Computed values

With HSE06 (relaxed in HSE06), we obtain for N on O's site in amorphous In-Ga-Zn oxide (In:Ga:Zn = 1:3:2) (at an O site originally bonded to Ga at 1.86 Å, Ga at 1.87 Å, Ga at 2.19 Å, In at 2.30 Å) (remark: a learned potential made the glass; not checked against measurements, and a related check on crystals missed; the RPA puts such levels lower in energy; one site in one model; includes a lasting rearrangement of the glass) a (-/+) CTL below the CBM of 1.06 eV.
Calculations on the F_O defect in amorphous InGaZnO4 (O site originally coordinated by two Ga at 1.85 and 1.86 Å and one Zn at 2.11 Å) with HISS (remark: a learned potential made the glass; not checked against measurements; one site in one model; includes a lasting rearrangement of the glass) yield a (-/+) CTL below the CBM of 0.31 eV.
With DD-PBE0, we obtain for H interstitial in amorphous In-Ga-O (In:Ga = 1:1) (mean of the samples) (remark: a learned potential made the glass; not checked against measurements; some of its traps are shallow in r2SCAN, and may ionise in a larger cell) a CTL (+1/-1) depth from the CBM, most stable site at each charge of -0.32 eV.
With HISS, we obtain for N_O in amorphous In-Zn oxide (In:Zn = 1:3) (O site originally coordinated by three Zn at 1.95, 1.98 and 2.01 Å and one In at 2.22 Å) (remark: a learned potential made the glass; not checked against measurements, and a related check on crystals missed; a single hole may be bound too weakly; one site in one model) a (0/+) CTL below the CBM of 1.35 eV, a (-/0) CTL below the CBM of 1.47 eV, a (0/+) CTL above the VBM of 1.51 eV and a (-/0) CTL above the VBM of 1.39 eV.
Calculations on a peroxide-type STH defect (q = +2) in a-InGaZnO (In/Ga/Zn = 3/2/1) (averaged over sites at the valence band maximum) with HSE06 (remark: a learned potential made the glass; not checked against measurements, and a related check on crystals missed) yield a (0/2+) CTL below the CBM of 1.54 eV and a (0/2+) CTL above the VBM of 0.90 eV.
With r2SCAN, we obtain for F on O's site in amorphous In2O3 (at an O site originally bonded to In at 2.17 Å, In at 2.18 Å, In at 2.29 Å, In at 2.37 Å) (remark: a learned potential made the glass; not checked against measurements; one site in one model; in a larger cell the conduction band may take its electrons) a (-/+) CTL below the CBM of -1.60 eV.
Calculations on N_O in amorphous In-Zn oxide (In:Zn = 1:2) (O site originally coordinated by three Zn at 1.92, 1.99 and 2.08 Å and one In at 2.10 Å) with r2SCAN (remark: a learned potential made the glass; not checked against measurements, and a related check on crystals missed; the RPA puts such levels lower in energy; one site in one model) yield a (-/+) CTL below the CBM of 0.23 eV.
Calculations on B adatom on free-standing monolayer h-BN with rev-vdW-DF2 (remark: the conduction band edge is a weakly bound state; such values missed their lab check) yield a (0/+) CTL below the CBM of 3.10 eV and a (-/0) CTL below the CBM of 0.94 eV.
Calculations on H interstitial in amorphous In-Ga-O (In:Ga = 1:5) (averaged across sites) with HSE06 (remark: a learned potential made the glass; not checked against measurements; the RPA puts such levels lower in energy; some of its traps are shallow in r2SCAN, and may ionise in a larger cell) yield a (-/+) CTL below the CBM of -0.36 eV and an energy of the conduction band minimum relative to the (+1/-1) transition level, after any downhill hop at each charge of -0.38 eV.
With r2SCAN, we obtain for the fluorine-on-oxygen substitutional defect in amorphous indium-gallium-zinc oxide (In:Ga:Zn molar ratio of 4:2:3) (O site originally coordinated by three Zn at 1.92, 1.99 and 2.00 Å and one In at 2.17 Å) (remark: a learned potential made the glass; not checked against measurements; one site in one model; in a larger cell the conduction band may take its electrons; includes a lasting rearrangement of the glass) a (-/+) CTL below the CBM of -0.80 eV.
With HSE06, we obtain for interstitial O in amorphous Ga2O3 (at a site where it rests at charge 0 as a peroxide ion, with O bonded to Ga at 2.14 Å, Ga at 2.16 Å, and O bonded to Ga at 1.84 Å) (remark: a learned potential made the glass; not checked against measurements, and a related check on crystals missed; the RPA puts such levels lower in energy; one site in one model) a (2-/0) CTL below the CBM of 1.70 eV.
With HSE06, we obtain for the nitrogen-on-oxygen substitutional defect in amorphous indium-gallium-zinc oxide (In:Ga:Zn molar ratio of 3:1:1) (O site, original bond lengths 1.92 Å (Zn), 2.06 Å (In), 2.08 Å (In)) (remark: a learned potential made the glass; not checked against measurements, and a related check on crystals missed; a single hole may be bound too weakly; one site in one model) a (0/+) CTL below the CBM of 0.71 eV, a (-/0) CTL below the CBM of 0.59 eV, a (0/+) CTL above the VBM of 1.44 eV and a (-/0) CTL above the VBM of 1.56 eV.
With HSE06 (relaxed in HSE06), we obtain for N_O in amorphous Ga-Zn oxide (Ga:Zn = 1:5) (O site originally coordinated by four Zn atoms at 1.85, 1.94, 2.02 and 2.44 Å) (remark: a learned potential made the glass; not checked against measurements, and a related check on crystals missed; the RPA puts such levels lower in energy; one site in one model; includes a lasting rearrangement of the glass) a (-/+) CTL below the CBM of 0.91 eV.
With HISS, we obtain for N_O in amorphous In-Ga oxide (In:Ga = 3:1) (in place of an O atom that was bonded to two Ga (1.84, 1.98 Å) and two In (2.24, 2.43 Å)) (remark: a learned potential made the glass; not checked against measurements, and a related check on crystals missed; a single hole may be bound too weakly; one site in one model) a (0/+) CTL below the CBM of 0.53 eV, a (-/0) CTL below the CBM of 0.84 eV, a (0/+) CTL above the VBM of 2.72 eV and a (-/0) CTL above the VBM of 2.41 eV.
Calculations on hydrogen interstitial defect in amorphous In-Ga-Zn oxide of metal composition In:Ga:Zn = 2:2:1 (N = 168 atoms, sample 1) with HSE06 (relaxed in HSE06) (remark: a learned potential made the glass; not checked against measurements; the RPA puts such levels lower in energy) yield an E_c − E(+1/-1) between the ground-state sites of the two charge states (q = -1: hydride only) of -0.93 eV and a CTL (+1/-1) depth from the CBM, most stable site at each charge of -0.75 eV.
Calculations on the nitrogen-on-oxygen substitutional defect in amorphous indium-gallium-zinc oxide (In:Ga:Zn molar ratio of 10:1:1) (O site originally coordinated by four In atoms at 2.15, 2.15, 2.21 and 2.21 Å) with HSE06 (relaxed in HSE06) (remark: a learned potential made the glass; not checked against measurements, and a related check on crystals missed; the RPA puts such levels lower in energy; one site in one model) yield a (-/+) CTL below the CBM of 1.03 eV.